Computed values

When an O atom (neighbours Ga at 1.83 Å (which has 5 O), In at 2.08 Å (6 O), In at 2.12 Å (5 O)) in a-InGaZnO4 model prepared by cooling at 3 K/ps (quenched structure 5, no defects, broadening of 1 eV, energy axis shifted so the ZnO peak matches experiment) is calculated with r²SCAN with a full core hole (remark: not checked against measurements; a learned potential made the glass), the peak cross-section of the O K-edge absorption (1st of 3 peaks) is 0.84 Mb, the peak cross-section of the O K-edge absorption (2nd of 3 peaks) is 0.91 Mb and the peak cross-section of the O K-edge absorption (3rd of 3 peaks) is 0.83 Mb.